First-principles data

Within DFT-r2SCAN, tetragonal MnHfN₂ (space group I4₁/amd) is found to have a mean Bader basin volume (Mn) of 9.7 Å³, a mean Bader basin volume (Hf) of 10.2 Å³ and a mean Bader basin volume (N) of 12.6 Å³. Within DFT-r2SCAN, ZrNiAuAl (space group P-6m2) is found to have a mean Bader basin volume (Zr) of 13.8 Å³, a mean Bader basin volume (Ni) of 17.8 Å³, a mean Bader basin volume (Au) of 25.6 Å³ and a mean Bader basin volume (Al) of 8.5 Å³. monoclinic Li₂TeS₃ (space group P2₁/c) was studied in DFT-r2SCAN, where its mean Bader basin volume (Li) equals 4.0 Å³, its mean Bader basin volume (Te) equals 21.6 Å³ and its mean Bader basin volume (S) equals 31.4 Å³. Within DFT-r2SCAN, rhombohedral LaTi₄Se₈ (space group R3̄m) is found to have a mean Bader basin volume (La) of 22.6 Å³, a mean Bader basin volume (Ti) of 10.1 Å³ and a mean Bader basin volume (Se) of 32.6 Å³. Within DFT-r2SCAN, TlCuPaS4 (space group P21/m) is found to have a mean Bader basin volume (Tl) of 30.2 Å³, a mean Bader basin volume (Cu) of 12.2 Å³, a mean Bader basin volume (Pa) of 18.2 Å³ and a mean Bader basin volume (S) of 24.5 Å³. tetragonal Li₃SbS₄ (space group I4̄2m) was studied in DFT-r2SCAN, where its mean Bader basin volume (Li) equals 3.7 Å³, its mean Bader basin volume (Sb) equals 19.1 Å³ and its mean Bader basin volume (S) equals 36.0 Å³. monoclinic B₄P₂Br₄ (space group P2₁/c) was studied in r²SCAN+rVV10, where its mean Bader basin volume (B) equals 7.5 Å³, its mean Bader basin volume (P) equals 26.4 Å³ and its mean Bader basin volume (Br) equals 39.5 Å³. Within DFT-r2SCAN, hexagonal Zr₄BiSbP₂ (space group P6̄m2) is found to have a mean Bader basin volume (Zr) of 14.9 Å³, a mean Bader basin volume (Bi) of 33.2 Å³, a mean Bader basin volume (Sb) of 31.8 Å³ and a mean Bader basin volume (P) of 24.3 Å³.